According to PET-OMat-S (machine-learned potential), Ca4AuCu3 in Pmm2 has a bulk modulus B0 of 40 GPa.
At the HSE06 level, Mg2PbO4 in C2/m shows a theoretical energy gap of 2.70 eV.
According to SCAN, ordered Ta0.25Nb0.75N in C2/m has a N(E) within ~0.4 eV of EF of 0.194 states/eV per atom.
At the PBEsol level, La4InSbSe2 in P2/m shows a Debye temperature (elastic) of 218.2 K.